gaseous SiMe3(acac), name: (acetylacetonato)trimethylsilane by binary-encounter-Bethe (BEB) theory on G0W0 levels//ωB97X-D3(BJ) (remark: not checked against measurements) → total electron-impact ionization cross section at 10 eV 0.205 Å², total electron-impact ionization cross section at 12 eV 0.859 Å², total electron-impact ionization cross section at 15 eV 3.04 Å², total electron-impact ionization cross section at 20 eV 9.32 Å², total electron-impact ionization cross section at 30 eV 18.6 Å², total electron-impact ionization cross section at 50 eV 26.4 Å²
amorphous TeO₂ with one added Co atom, q = 0, mean over supercells by PBEsol on r²SCAN geometries (remark: not checked against measurements; a learned potential made the glass; charge or spin leaves the guest in some cells) → barrier to migrate 10 Å from its lowest site 2.05 eV
gaseous SiHFI, name: fluoroiodosilyl radical by G0W0@ωB97X-D3(BJ)//ωB97X-D3(BJ) (remark: not checked against measurements) → binding energy of occupied level 1 (counted from the highest, with levels of like energy grouped) 9.0 eV, binding energy of occupied level 2 (counted from the highest, with levels of like energy grouped) 10.5 eV, binding energy of occupied level 3 (counted from the highest, with levels of like energy grouped) 10.9 eV, binding energy of occupied level 4 (counted from the highest, with levels of like energy grouped) 12.1 eV, binding energy of occupied level 5 (counted from the highest, with levels of like energy grouped) 12.6 eV, binding energy of occupied level 6 (counted from the highest, with levels of like energy grouped) 15.1 eV
amorphous Ga-Zn oxide (Ga:Zn = 5:1), Ga atom (bonded to 4 O at 1.83 to 1.91 Å), defect-free, quenched sample 3 by r2SCAN (remark: such values missed their lab check; a learned potential made the glass) → quadrupole coupling C_Q of ⁷¹Ga 20.3 MHz, field-gradient asymmetry η 0.75
In-Ga-O in the amorphous phase (In:Ga at. ratio 3:1), O atom (bonded to 3 In; 3.89 Å from the defect) at an O vacancy (charge 0; the missing O was bonded to 3 In and 1 Ga; nearest metals In at 1.8 Å, In at 2.0 Å, Ga at 2.1 Å, In at 2.7 Å and Ga at 3.7 Å) by LAK on r²SCAN geometries (remark: such values missed their lab check; a learned potential made the glass; it may ionize in a larger cell) → quadrupole coupling C_Q of ¹⁷O 4.42 MHz
4H-SiC(112̄0) surface covered with nitrided SiO₂, Si atom (bonded to 1 N at 1.75 Å and 3 C at 1.85 to 1.96 Å; 3.0 Å from the defect's centre; 2.2 Å into the 4H-SiC from the interface) at interstitial H (charge +1; 4.8 Å into the 4H-SiC from the interface) in a stack by PBEsol ΔSCF on HSE06 geometries (remark: atoms' shifts narrowly missed their lab check; one small model of the interface; the frozen core made Si's shifts 12% too large in test molecules) → core-level Si 2p binding-energy shift (relative to the mean line inside the 4H-SiC without the defect) 1.38 eV, initial-state part of the Si 2p shift (relative to the mean line inside the 4H-SiC without the defect) 1.23 eV, final-state (screening) part of the Si 2p shift (relative to the mean line inside the 4H-SiC without the defect) 0.15 eV
β-Si3N4(0001) with 6.0 NH2 and 6.0 NH per nm², band of the antisymmetric N-H stretch of weakly hydrogen-bonded NH2 bonded to Si (the higher in wavenumber of 2 such; one mode per cell) at the reacting site after the step N-H* + HfI4 → N-HfI3* + HI, 1.5 nm² cell by r²SCAN+rVV10 (remark: such values missed their lab check in r2SCAN+rVV10; the product may have lower forms; rough for a hydrogen-bonded group) → anharmonic wavenumber (Morse estimate) 3460 cm-1
HfO2 (Pca21), N on O's site, on the O site with 3 Hf neighbours at a mean 2.10 Å, net spin 1 μB at charge +2 and 0 μB at charge +1, in a metastable form at charge +1 by HISS (remark: such barriers missed their lab check, and real ones can be far lower) → classical capture barrier from the configuration-coordinate curves (electron capture at charge +2) 1.98 eV, Marcus capture barrier (electron capture at charge +2) 1.60 eV, classical capture barrier from the configuration-coordinate curves (hole capture at charge +1) 0.37 eV, Marcus capture barrier (hole capture at charge +1) 0.37 eV